Simulation summary

gas-phase dissociation MoCl2(NCMe)⁺ (rearranged) → MoCl2 + MeCN⁺, NCMe: acetonitrile
functional: ωB97M-V//ωB97X-D3(BJ)
remark: not checked against measurements; unsure, as CCSD(T) disagrees
dissociation energy at 0 K: 6.05 eV

gas-phase dissociation ZnCl(OMe)⁻ → Zn(OMe) + Cl⁻
functional: ωB97M-V//ωB97X-D3(BJ)
remark: not checked against measurements
dissociation energy at 0 K: 1.67 eV

the gas-phase dissociation MoF⁻ → Mo⁻ + F
functional: ωB97M-V//ωB97X-D3(BJ)
remark: not checked against measurements; a ground state's spin is unsure
dissociation energy at 0 K: 5.12 eV

loss of Cl⁻ from gaseous PbCl4⁻ to give PbCl3
functional: ωB97M-V//ωB97X-D3(BJ)
remark: not checked against measurements
dissociation energy at 0 K: 2.70 eV

gas-phase dissociation Al(SiMe3)Cl⁺ (rearranged) → Al(SiMe3) + Cl⁺
functional: ωB97M-V//ωB97X-D3(BJ)
remark: not checked against measurements; unsure, as CCSD(T) disagrees
dissociation energy at 0 K: 11.33 eV

loss of Br⁺ from gas-phase AsCl2Br⁺ leaving neutral AsCl2
functional: ωB97M-V//ωB97X-D3(BJ)
remark: not checked against measurements
dissociation energy at 0 K: 4.06 eV

fragmentation of gaseous IrH3⁺ to IrH2⁺ and a neutral H atom
functional: ωB97M-V//ωB97X-D3(BJ)
remark: not checked against measurements
dissociation energy at 0 K: 3.01 eV

loss of Br⁺ from gas-phase VBr4⁺ leaving neutral VBr3
functional: ωB97M-V//ωB97X-D3(BJ)
remark: not checked against measurements; unsure, as CCSD(T) disagrees; the double hybrid and the other functionals disagree
dissociation energy at 0 K: 4.75 eV